First-principles data

MACE-MPA-0+D3(BJ) (machine-learned potential) predicts that the (010) surface of RbKCu2O4 (space group Amm2) (4.7 Å film) has a surface energy of 0.36 J/m2.
DFT (PBE) gives a neutral Os-on-Al antisite (Os$_{Al}$) (site 5 of 7) in Os$_{4}$Al$_{13}$ (space group P-1, no. 2) (Os-rich environment, 34 atoms per supercell) a defect formation energy of 0.71 eV.
DFT-LDA predicts that Hf$_{2}$SrBaO$_{6}$ (space group Imm2, no. 44) has a volume of 13.6 Å³/atom.
DFT (PBEsol) gives Si-site Sb (Sb$_{Si}$) (site 6 of 9) in ordered Ge$_{0.25}$Si$_{0.75}$ (space group Cm, no. 8) (1/18 substitution) a substitution energy of 0.92 eV.
PBE+D3(BJ) predicts that a two-dimensional structure of In6TeSSe4 (space group Cm) (1 layer thick) (remark: doubtful) has an ionization energy of 5.76 eV.
DFT-LDA gives a neutral Hg vacancy in CeHgO3 (space group R32) (30-atom cell) (remark: doubtful: the moment doesn't fit the electron count, so bands are partly filled on this k-mesh) a computed widest gap near the Fermi level of 1.435 eV and a computed gap between filled and empty levels of 0.000 eV.
r2SCAN meta-GGA gives AlBNP (space group Pmm2) a lattice constant a of 2.802 Å, a lattice constant b of 3.336 Å and a lattice constant c of 4.771 Å.
DFT (PBE) predicts that B-site Ge (Ge$_{B}$) in a sheet of BN (1/16 substitution) has a lattice constant a of 2.524 Å, a height between the outermost atoms of 1.486 Å, a mean distance from the doped site to its 3 nearest neighbours of 1.837 Å and a change in area per atom of 0.977 %.
DFT (PBEsol) gives a (11-20)-oriented surface of CSi$_{3}$ (space group P3m1, no. 156) (film 6.8 angstroms in thickness) an ionization energy of 4.73 eV.
DFT (PBE) gives Ge (space group Ia-3) a density of states within about 0.2 eV of the Fermi level of 0.197 states/eV per atom.
r²SCAN+SOC predicts that Td-WTe$_{2}$ (remark: doubtful: it includes the strain energy of another functional's geometry) has an energy of formation of -0.07 eV/atom. As measured, it has a formation enthalpy of -38 kJ/mol, or -0.131 eV/atom (single crystal, 298.15 K, fluorine combustion calorimetry).
DFT (PBE) gives Al$_{3}$SbAs$_{2}$ (space group Cmc2$_{1}$, no. 36) a volume of 25.6 Å³/atom.
DFT (PBE) predicts that a (001)-oriented surface of Mo (film 6.3 angstroms in thickness) has a mean distance to the nearest neighbour of 2.611 Å, a distance between the film's outermost nuclei of 4.421 Å and a shortest distance between two atoms of 2.611 Å.
DFT-LDA gives Cu2Sb-type AlMnGe (remark: doubtful: it includes the strain energy of another functional's geometry) an energy of formation of -0.20 eV/atom.
r2SCAN meta-GGA gives InAl$_{2}$Sc$_{3}$N$_{6}$ (space group Cm, no. 8) (remark: doubtful) an energy of mixing from Sc5InN6 and Al5InN6 in the C2/m structure of 67.32 meV/atom.
MS2 predicts that N-site S (S$_{N}$) in Ge$_{3}$N$_{4}$ (space group I-43d, no. 220) (1/16 substitution) (remark: doubtful: it includes the strain energy of another functional's geometry) has a substitution energy of 2.58 eV.